First-principles data

compound & space group & method & remark & theoretical E_g [eV] & experimental value \\
\hline
NaAgSn2Te3 & R3m & HSE06 & - & 0.92 & - \\
Na2PbS2 & P-3m1 & DD-r2SCANH with spin-orbit coupling & - & 2.53 & - \\
ScCa₂AsO₆ & No. 12 & HSE06 & - & 5.12 & - \\
Cu2HfBr6 & R-3 & HSE06 & - & 3.02 & - \\
Nb2O4IBr & Pm & HSE06 & - & 1.50 & - \\
Ac2Zr3O9 & Pmma & HSE06 & - & 5.14 & - \\
Ho2O3 & C2/m & HSE06 & 4f levels left out & 5.63 & Ho2O3 (Ia-3): band gap 5.3 eV \\
SnCaNa₅Sb & No. 187 & G0W0 with spin-orbit coupling & - & 0.78 & - \\